| Crystal | Case | Method | Remark | ε∞,⊥ | Optical dielectric constant along the c-axis |
|---|---|---|---|---|---|
| In-substituted wurtzite GaN (25% cation-site substitution) | unstressed, disorder represented by a single Ga₃₆In₁₂N₄₈ quasirandom cell | LDA | the same calculation in r2SCAN+rVV10 missed its lab check | 6.28 | 6.48 |
| wurtzite AlN with Sc on 50% of the cation sites | (0001) film at 0% biaxial strain, one quasi-random Al24Sc24N48 cell | r²SCAN+rVV10 | this method missed its lab check | 5.36 | 5.72 |
| wurtzite AlN with Y on 8.33% of the cation sites, with the dopants filling adjacent basal planes in turn | stress-free, Al44Y4N48 cell | LDA | the same calculation in r2SCAN+rVV10 missed its lab check | 4.85 | 4.93 |
| Gd-substituted wurtzite Al₀.₈₃Sc₀.₁₇N (2.08% cation-site substitution) | unstressed, disorder represented by a single Al₃₉Sc₈GdN₄₈ quasirandom cell | PBEsol | the same calculation in r2SCAN+rVV10 missed its lab check | 5.09 | 5.32 |
| wz-GaN:Ca,Ti with 4.17% Ca and 4.17% Ti as percentages of all cation sites | unstressed, disorder represented by a single Ga₄₄Ca₂Ti₂N₄₈ quasirandom cell | PBEsol | the same calculation in r2SCAN+rVV10 missed its lab check | 6.04 | 6.25 |
| Y-substituted wurtzite GaN (16.7% cation-site substitution) | (0001)-oriented film at +2% biaxial strain, single Ga₄₀Y₈N₄₈ special quasirandom structure | r²SCAN+rVV10 | this method missed its lab check | 5.90 | 5.89 |
| wurtzite Al0.83Sc0.17N with In on 8.33% of the cation sites | stress-free, one quasi-random Al36Sc8In4N48 cell | r2SCAN | the same calculation in r2SCAN+rVV10 missed its lab check | 4.76 | 4.99 |
| Sc-substituted wurtzite GaN (58.3% cation-site substitution) | unstressed, disorder represented by a single Sc₂₈Ga₂₀N₄₈ quasirandom cell | r²SCAN+rVV10 | this method missed its lab check | 6.06 | 6.36 |
| wz-AlN:Ca,Ti with 8.33% Ca and 8.33% Ti as percentages of all cation sites | (0001)-oriented film at -2% biaxial strain, single Al₄₀Ca₄Ti₄N₄₈ special quasirandom structure | PBEsol | the same calculation in r2SCAN+rVV10 missed its lab check | 5.11 | 5.47 |
| wurtzite GaN with In on 16.7% of the cation sites | stress-free, one quasi-random Ga40In8N48 cell | HSE06 | the same calculation in r2SCAN+rVV10 missed its lab check | 5.33 | 5.48 |
| wurtzite GaN with Si on 6.25% of the cation sites and compensating vacancies on 2.08% of the cation sites | stress-free, one quasi-random Ga44Si3N48 cell | PBEsol | the same calculation in r2SCAN+rVV10 missed its lab check | 5.75 | 5.93 |
| wz-AlN:Ca,V with 4.17% Ca and 2.08% V as percentages of all cation sites | unstressed, disorder represented by a single Al₄₅Ca₂VN₄₈ quasirandom cell | LDA | the same calculation in r2SCAN+rVV10 missed its lab check | 4.76 | 5.04 |
| La-substituted wurtzite Al₀.₆₇Sc₀.₃₃N (16.7% cation-site substitution) | (0001)-oriented film at +2% biaxial strain, single Al₂₄Sc₁₆La₈N₄₈ special quasirandom structure | r²SCAN+rVV10 | this method missed its lab check | 5.84 | 5.99 |
| wurtzite AlN with Zn on 8.33% of the cation sites and Hf on 8.33% of the cation sites | (0001) film at -1% biaxial strain, one quasi-random Al40Zn4Hf4N48 cell | r2SCAN | the same calculation in r2SCAN+rVV10 missed its lab check | 4.58 | 4.87 |
| Lu-substituted wurtzite AlN (8.33% cation-site substitution) | (0001)-oriented film at -2% biaxial strain, single Al₄₄Lu₄N₄₈ special quasirandom structure | LDA | the same calculation in r2SCAN+rVV10 missed its lab check | 4.69 | 4.93 |
| wz-AlN:Zn,Ta with 25% Zn and 12.5% Ta as percentages of all cation sites | unstressed, disorder represented by a single Al₃₀Zn₁₂Ta₆N₄₈ quasirandom cell | PBEsol | the same calculation in r2SCAN+rVV10 missed its lab check | 5.69 | 6.20 |